Computed values

CdRuCaH6 (Cm), on the lattice of BaRuCdH6 / PBEsol (remark: without LO-TO splitting) / highest optical phonon frequency at Γ 1839 1/cm